Simulation summary

When ordered ZrS0.5SeTe0.5 in #156 is calculated with r²SCAN+D3(BJ), the lattice constant a is 3.714 Å and the cell parameter along the c axis is 26.30 Å.
When YSc2InN4 in R3m is calculated with PBE, the lattice constant a is 3.314 Å and the cell parameter along the c axis is 31.98 Å.
When HfZrGe2O8 in I-4m2 is calculated with PBEsol, the lattice constant a is 6.677 Å and the cell parameter along the c axis is 6.253 Å.
When TiNbSe2Te2 in #6 is calculated with PBE+D3(BJ), the lattice constant a is 6.157 Å, the b lattice parameter is 3.558 Å and the cell parameter along the c axis is 6.318 Å.
We ran PBE on ordered Na0.5Li0.5S in #156 and found that its lattice constant a is 4.272 Å, its cell parameter along the c axis is 10.03 Å, its mass density is 1.970 g/cm³, its mean nearest-neighbour distance is 2.469 Å and its average S nearest-neighbor distance is 2.174 Å.
We ran r²SCAN on Al substituting for Mg in MgYTl in P-62m (11.1% Al) and found that its lattice constant a is 7.516 Å, its cell parameter along the c axis is 4.610 Å, its mean distance between the dopant and its 12 nearest neighbours is 3.258 Å and its relative change in mean atomic volume is -0.703 %.
When the point defect Hg_In in ordered In0.5Al0.5P0.5Sb0.5 in #8 (ε_biaxial = +2.25%, strain plane (11-20) in the ordered-cell basis, Hg doping level 11.1%) is calculated with PBEsol, the lattice constant a is 7.523 Å, the b lattice parameter is 4.153 Å, the cell parameter along the c axis is 7.124 Å, the mean distance between the dopant and its 4 nearest neighbours is 2.647 Å and the relative change in mean atomic volume is -0.811 %.
When the point defect S_N (site 1 of 5) in yttrium scandium aluminum nitride (YSc3AlN5) in #160 (1 of 15 replaced) is calculated with PBE, the lattice constant a is 3.229 Å, the cell parameter along the c axis is 39.48 Å, the mean distance between the dopant and its 6 nearest neighbours is 2.500 Å and the relative change in mean atomic volume is 3.170 %.